Simulation summary

* In2La3Ge(10-10) (P-3m1), 18.6 Å thick film: vdW-DF3-opt1 (remark: doubtful: it includes the strain energy of another functional's geometry) E_surf 1.03 J m-2
* Al2CuCo3(11-20) (P3m1), 7.8 Å thick film: DFT-PBEsol E_surf 1.89 J m-2
* ordered ZnS0.4Te0.6(100) (I-4m2), 8.2 Å thick film: DFT-r2SCAN E_surf 0.34 J m-2
* InRhHf4(110) (P4/mmm), 9.1 Å thick film: DFT-r2SCAN E_surf 1.85 J m-2
* Ti4MgN5(010) (Immm), 6.3 Å thick film: PET-MAD-S 1.6 (machine-learned potential) E_surf 1.42 J m-2
* ZnAgHf(11-20) (P-6m2), 9.0 Å thick film: DFT-PBEsol E_surf 1.76 J m-2
* Al6NiCo5(100) (P2/m), 18.0 Å thick film: MEAM (force field) E_surf 1.62 J m-2
* AlAg(001) (Fd-3m), 10.0 Å thick film: MS-PBEl (remark: doubtful: it includes the strain energy of another functional's geometry) E_surf 1.11 J m-2